## NbO6Pb2Sc (Pmm2), -0.8% uniaxial strain parallel to [010]
MACE-MPA-0 (machine-learned potential) results
strain energy per atom: 0.418 meV atom⁻¹
uniaxial tensile stress (negative in compression): -1.146 GPa

## Al5As6Ga (Cm), -1% uniaxial strain parallel to [100]
DFT (PBE) results
strain energy per atom: 0.759 meV atom⁻¹
uniaxial tensile stress (negative in compression): -1.003 GPa

## N5Nb3TaV (Cm), -1.2% biaxial strain parallel to (001)
PET-OMat-S (machine-learned potential) results
strain energy per atom: 6.788 meV atom⁻¹
average of the two in-plane principal stresses (tension taken as positive): -8.524 GPa

## kesterite Cu2Se4SnZn (I-4), -2.25% uniaxial strain parallel to [001]
PET-OMAD-S (machine-learned potential) results
strain energy per atom: 1.321 meV atom⁻¹
uniaxial tensile stress (negative in compression): -0.806 GPa

## O5V2, two-dimensional (2D) nanosheet, uniaxial Δa/a_0 = -1.2%, with a the shortest lattice vector
PET-OMAD-S+D3(BJ) (machine-learned potential) results
strain energy per atom: 0.880 meV atom⁻¹
2D uniaxial stress σ (positive in tension): -0.803 N/m

## MnP-type FeP (Pnma), +3% biaxial strain parallel to (010), zero out-of-plane strain
SevenNet-l3i5 (machine-learned potential) results
strain energy per atom: 30.58 meV atom⁻¹
average of the two in-plane principal stresses (tension taken as positive): 13.48 GPa

## MgGeN2 (R3m), -2% biaxial strain in the (0001) plane
LAK results
strain energy per atom: 11.67 meV atom⁻¹
average of the two in-plane principal stresses (tension taken as positive): -7.817 GPa

## C3Si5 (P-43m), +1.5% biaxial strain parallel to (001)
PET-OMat-S (machine-learned potential) results
strain energy per atom: 5.540 meV atom⁻¹
average of the two in-plane principal stresses (tension taken as positive): 4.528 GPa

## Hg6SeTe6Zn (R3m), +1% uniaxial strain parallel to [0001]
optB88-vdW results
strain energy per atom: 0.566 meV atom⁻¹
uniaxial tensile stress (negative in compression): 0.542 GPa

## SnGe2SiO8 (C2/m), +3% biaxial strain in the (001) plane, other dimensions held
rigid-ion Morse (force field) results
strain energy per atom: 32.75 meV atom⁻¹
average of the two in-plane principal stresses (tension taken as positive): 16.78 GPa

## HgZn3S4 (P-4m2), -1.2% biaxial strain in the (001) plane
r2SCAN meta-GGA results
strain energy per atom: 1.505 meV atom⁻¹
average of the two in-plane principal stresses (tension taken as positive): -0.968 GPa

## alpha-quartz O2Si, -0.5% biaxial strain parallel to (0001)
Vashishta (force field) results
strain energy per atom: 0.151 meV atom⁻¹
average of the two in-plane principal stresses (tension taken as positive): -0.389 GPa

## Cd2PI (P3m1), -2.4% biaxial strain in the (0001) plane, other dimensions held
rev-vdW-DF2 results
strain energy per atom: 12.68 meV atom⁻¹
average of the two in-plane principal stresses (tension taken as positive): -2.609 GPa

## CdZn2S3 (P3m1), -1.5% uniaxial strain along [11-20]
CHGNet 0.3.0 (machine-learned potential) results
strain energy per atom: 0.706 meV atom⁻¹
uniaxial tensile stress (negative in compression): -0.733 GPa

## ordered Ge0.8Si0.2 (Imma), -2.25% biaxial strain parallel to (010)
Tersoff (force field) results
strain energy per atom: 13.41 meV atom⁻¹
average of the two in-plane principal stresses (tension taken as positive): -4.482 GPa

## In2N5Sc2Y (R-3m), -1.5% biaxial strain parallel to (0001), zero out-of-plane strain
MACE-MPA-0 (machine-learned potential) results
strain energy per atom: 8.311 meV atom⁻¹
average of the two in-plane principal stresses (tension taken as positive): -7.240 GPa

## ordered Sc0.5Ga0.5N (P3m1), +1.5% biaxial strain parallel to (11-20)
DFT (PBEsol) results
strain energy per atom: 4.215 meV atom⁻¹
average of the two in-plane principal stresses (tension taken as positive): 3.678 GPa

## cubic BP, -1% uniaxial strain parallel to [111]
PBE+D3 results
strain energy per atom: 1.459 meV atom⁻¹
uniaxial tensile stress (negative in compression): -3.965 GPa

## AlBaHSi (P3m1), +3% biaxial strain parallel to (10-10), zero out-of-plane strain
DFT (PBEsol) results
strain energy per atom: 12.74 meV atom⁻¹
average of the two in-plane principal stresses (tension taken as positive): 3.314 GPa

## In2SbCl (Pmn21), -1% uniaxial strain along [010]
DFT (PBEsol) results
strain energy per atom: 0.353 meV atom⁻¹
uniaxial tensile stress (negative in compression): -0.396 GPa

## ordered In0.5Al0.5N (Pmc2_1), +2.4% biaxial strain parallel to (001), zero out-of-plane strain
DFT-LDA results
strain energy per atom: 17.42 meV atom⁻¹
average of the two in-plane principal stresses (tension taken as positive): 8.855 GPa

## ordered Sn0.125Ge0.75Si0.125 (P3m1), +3% uniaxial strain parallel to [0001]
DFT (PBEsol) results
strain energy per atom: 8.543 meV atom⁻¹
uniaxial tensile stress (negative in compression): 3.849 GPa

## ordered In0.5Ga0.5As (P3m1), +3% biaxial strain parallel to (11-20)
PW91 results
strain energy per atom: 15.55 meV atom⁻¹
average of the two in-plane principal stresses (tension taken as positive): 3.109 GPa

## CoNiRuSi6 (P3m1), +2% uniaxial strain parallel to [11-20]
PET-OMat-S (machine-learned potential) results
strain energy per atom: 1.691 meV atom⁻¹
uniaxial tensile stress (negative in compression): 2.104 GPa